Calculated properties

Q: What does DFT (r2SCAN) give for monoclinic Se10 Ta3 V1 (Pm, No. 6) (under an applied pressure of 5 GPa)?
A: The density of states N(E) averaged over approximately EF ± 0.4 eV is 0.404 states/eV per atom.

Task: estimate the DFT (PBEsol) result for a two-dimensional crystal of gallium(II) telluride (GaTe) (+6% equibiaxial in-plane strain).
Answer: average nearest-neighbour interatomic distance 2.589 Å, thickness between the outermost atoms 4.749 Å, min. Te–1NN distance 2.735 Å and longest Te bond length in the first coordination shell 2.735 Å

Task: estimate the DFT (LDA) result for a sheet of KGaSSe.
Answer: density of states N(E) averaged over approximately EF ± 0.2 eV 1.398 states/eV per atom

Q: What does GFN1-xTB (tight binding) give for 2H-silicon carbide (+1.2% equibiaxial strain in (10-10))?
A: The theoretical electronic band gap is 2.61 eV.
Experimentally, unstrained SiC (2H, P63mc) has a band gap of 3.2 eV.

Task: estimate the BLYP result for orthorhombic Mo3 Ru5 (Pmm2, No. 25) (+3% equibiaxial strain in (001)).
Answer: density of states N(E) averaged over approximately EF ± 0.2 eV 1.078 states/eV per atom

Q: What does MS2 give for trigonal Al1 In1 N1 Sb1 (P3m1, No. 156) (remark: doubtful)?
A: The ⟨vF⟩ is 4.813 10⁵ m/s.

Task: estimate the r2SCAN+D3(BJ) result for WMo3S6Te2 (Imm2).
Answer: mean atomic volume 20.0 Å³ per atom

Q: What does DFT (PBE) give for Heusler Rh2CuSn?
A: The bulk modulus K is 179 GPa.